Simulation summary

compound  symmetry  theory  result
BaGa3In  I4mm, No. 107  MS2  formation enthalpy -0.4 eV atom⁻¹
AuAlSe2  I-42d, No. 122  DFT (r2SCAN)  mean atomic volume 24 Å³ per atom
RbKNa2SeS  Imm2, No. 44  DFT (PBEsol)  isotropic shear modulus μ (Hill approximation) 11.71 GPa; Young's modulus E in the Hill approximation 30.01 GPa; Γ-point frequency of the computational cell's topmost phonon branch 225.6 1/cm; alloy formation enthalpy from the P4mm parent compounds RbKNa2Se2 and RbKNa2S2 3.827 meV per atom; Poisson's ratio (Hill) 0.282; longitudinal wave speed cL in a polycrystal 3.713 km/s
ZrWSn2Se3S5  P1, No. 1  r²SCAN+D3(BJ)-ATM  mean atomic volume 24 Å³ per atom
In4GaPSb4  R3m  DFT (r2SCAN)  ρ 5.435 g/cm³; mean nearest-neighbour distance 2.699 Å; a-axis lattice constant 4.485 Å; lattice parameter c 55.08 Å; average distance from the P site to its 4 nearest neighbors 2.655 Å
PrGaSe2  Pm, No. 6  HISS  net magnetic moment μ 0.5 Bohr magnetons per atom
Pd2Ga3  P-3m1, No. 164  WC  electronic DOS in a window of about ±0.2 eV centered on the Fermi energy 0.276 states/eV per atom
TiSn3C4  R3m, No. 160  hybrid DFT (HSE06)  calculated E_gap 1.7 eV